Within r2SCAN+U, Al₂Fe₃Si₃O₁₂ (No. 9) is found to have a magnetic moment per atom of 0.00 Bohr magnetons per atom.
Cu₄Y₈SrBa₃O₂₀ (No. 6) was studied in r2SCAN+U, where its magnetic moment per atom equals 0.00 Bohr magnetons per atom.
Within r²SCAN, AlSc₃O (No. 194) is found to have a magnetic moment per atom of 0.24 Bohr magnetons per atom.
CuPt₂Ir (No. 166) was studied in r²SCAN, where its magnetic moment per atom equals 0.00 Bohr magnetons per atom.
PdBiCa₂O₆ (No. 14) was studied in r²SCAN, where its magnetic moment per atom equals 0.00 Bohr magnetons per atom.
Fr₃TeF₈ (No. 121) was studied in r²SCAN, where its magnetic moment per atom equals 0.00 Bohr magnetons per atom.
Na2BaNp2O7 (I4/mmm) was studied in r²SCAN, where its magnetic moment per atom equals 0.00 Bohr magnetons per atom.
SnLi₂KF₈ (No. 2) was studied in r²SCAN, where its magnetic moment per atom equals 0.08 Bohr magnetons per atom.
Co₅Fe (No. 164) was studied in r²SCAN, where its magnetic moment per atom equals 2.06 Bohr magnetons per atom.
KEu(SeO3)2 (C2/c) was studied in r²SCAN, where its magnetic moment per atom equals 0.60 Bohr magnetons per atom.
K4MnNp3Te8 (R-3m) was studied in r2SCAN+rVV10, where its magnetic moment per atom equals 1.00 Bohr magnetons per atom.
Mn₂RbCs₃Br₈ (No. 164) was studied in r2SCAN+U+rVV10, where its magnetic moment per atom equals 0.00 Bohr magnetons per atom.
Within r2SCAN+U, CsFeC₂O₆ (No. 148) is found to have a magnetic moment per atom of 0.00 Bohr magnetons per atom.
Within r²SCAN, FeWB (No. 189) is found to have a magnetic moment per atom of 0.00 Bohr magnetons per atom.
Within r2SCAN+rVV10, Tl2AgUSe4 (P2/m) is found to have a magnetic moment per atom of 0.00 Bohr magnetons per atom.
Within r²SCAN, Rb₃TeF₈ (No. 121) is found to have a magnetic moment per atom of 0.00 Bohr magnetons per atom.